Calculated properties

formula; symmetry; case; functional; net spin on all the C atoms [electrons]; net spin on all the F atoms [electrons]; net spin on all the Si atoms [electrons]; net spin on all the V atoms [electrons]
4H-SiC; P63mc; vanadium (V, which isn't a vacancy) on Si's site next to interstitial F, 4H polytype, charge +1, spin 1/2, on the quasi-cubic site of Si, about C1 symmetry; DFT-HSE06; -0.01; 0.02; 0.04; 0.96